cubic LiMgPt (space group F-43m); DFT-r2SCAN; ρ_calc 6.71 g/cc; formation energy with respect to competing phases 250 meV/atom; cohesive energy of the solid 3.42 eV/atom; DOS(E_F) 0.48 per eV per atom
tetragonal AuPbBi (space group P4/nmm); DFT-r2SCAN; ρ_calc 11.88 g/cc; formation energy with respect to competing phases 47 meV/atom; cohesive energy of the solid 2.87 eV/atom; DOS(E_F) 0.41 per eV per atom
tetragonal CaZnGeO4 (space group I-4); DFT-r2SCAN; ρ_calc 4.37 g/cc; formation energy with respect to competing phases 86 meV/atom; cohesive energy of the solid 4.88 eV/atom
Na2InRhF8 (space group P-1); r2SCAN+rVV10; ρ_calc 4.33 g/cc; formation energy with respect to competing phases 20 meV/atom; cohesive energy of the solid 4.06 eV/atom